DFT results

Ce4AsS3 [I4/mmm] / r2SCAN+rVV10 (remark: 80% if the elements aren't told apart) / largest {hkl} Wulff area fraction 55 %
YMoB4 [Pbam] / r2SCAN+rVV10 / calculated density 5.98 g/cm^3 / formation energy with respect to competing phases -42 meV per atom / cohesive energy of the solid 6.59 eV atom⁻¹
IrZn3(221) slab [Pm-3m] / r2SCAN / surface energy σ 1.21 J m-2
ZrCuSiAs [P4/nmm] / r2SCAN / shear modulus G 83 GPa / elastic modulus (E) 205 GPa
K2(SeH)Br [P2_1/m] / r2SCAN+rVV10 / bulk modulus B 16 GPa
wurtzite MgTe [P63mc], interstitial B / r2SCAN+rVV10 / single-atom boron binding energy in the host -4.64 eV / ΔV_rel(B_i) -1.2 Å³ / M_tot(host cell + one B atom) − M_tot(host cell) 1 μB
BaGa2I6 [R3] / an estimate of Ce³⁺'s light (r2SCAN+U ΔSCF and a learned potential's force constants) / predicted Stokes shift ΔS of the Ce³⁺ activator 0.11 eV / est. emission FWHM per band (Ce³⁺ doublet, 300 K) 125 meV
MoRu3 [P6_3/mmc], Si in dilute solid solution / r2SCAN / solution energy of Si -1.12 eV / dissolution energy of silicon at saturation 0.25 eV / misfit volume of Si -0.9 Å³
Y2AuS(101) slab [Cmcm] / r2SCAN / surface energy σ 0.90 J m-2
In2SeS2 [I4_1md] / r2SCAN / calculated energy gap 2.15 eV
Sm3Cu2Ga3 [Cmcm] / r2SCAN / ΔH_f -0.57 eV atom⁻¹
HgAs [P-3m1] / optB86b-vdW / ΔH_f 0.03 eV atom⁻¹
magnesium polonide [F-43m] / r2SCAN+rVV10 / ΔH_f -0.73 eV atom⁻¹
HfGa26As27 [F-43m] / r2SCAN / bulk modulus B 71 GPa
CaCu5-type LaCu5 [P6/mmm], (10-10) surface / the study of adsorption in HSE06+D4 (starting from r2SCAN's structures) / ΔE_H* (HSE06+D4) -0.89 eV
Ti15NbN16 [Im-3m] / r2SCAN / calculated density 5.62 g/cm^3 / formation energy with respect to competing phases 13 meV per atom / cohesive energy of the solid 6.68 eV atom⁻¹ / density of states at the Fermi energy 0.35 per eV per atom